BiSeBr (Pnma)
functional: r²SCAN+rVV10
calculated density: 6.84 g cm⁻³
formation energy ΔEcp relative to the most competing phases: -23 meV per atom
cohesive energy: 2.88 eV/atom
experimental value: density = 6.94 g/cm³ (298 K, X-ray)

Ba2AuBi (I4/mmm)
functional: r²SCAN+rVV10
calculated density: 7.92 g cm⁻³
cohesive energy: 3.70 eV/atom